First-principles data

formula	symmetry	theory	ρ$_{calc}$ [g/cm³]	mean nearest-neighbour distance [Å]	lattice parameter a [Å]	lattice parameter c [Å]	mean N-site bond distance (CN = 4) [Å]
ordered In$_{0.5}$Al$_{0.5}$N	P3m1	hybrid DFT (HSE06)	5.481	1.949	3.307	5.431	2.033